First-principles data

- Cs6TaNbPo8 (space group P-43m): DFT (r2SCAN) mean electron mass 0.90 electron masses
- CsKSSr2Te2 (space group Cm): DFT (r2SCAN) mean electron mass 0.30 electron masses
- AgC4N3 (space group Ima2), sheet, 1 layer: HISS mean electron mass 2.34 electron masses
- Ca3MgO8 (space group R-3): TASK mean electron mass 2.65 electron masses
- BaCaN2Zn (space group I4mm): mTASK (remark: doubtful) mean electron mass 0.63 electron masses
- Ga4In2S3Se2Te (space group Cm): r2SCAN-L mean electron mass 0.27 electron masses
- Ba2HgPSb (space group P21/m): hybrid DFT (HSE06) mean electron mass 0.48 electron masses
- YLuSb2O8 (space group C2): mBJ mean electron mass 0.51 electron masses
- tetragonal BiClO: rSCAN mean electron mass 0.36 electron masses
- CdCs2GeO4 (space group I-4): DFT (PBEsol) mean electron mass 0.36 electron masses
- BiNaRbTl (space group R3m): DFT (PBEsol) mean electron mass 0.29 electron masses
- C6FeN6Sn2 (space group P-3): r2SCAN+D3(BJ) mean electron mass 1.93 electron masses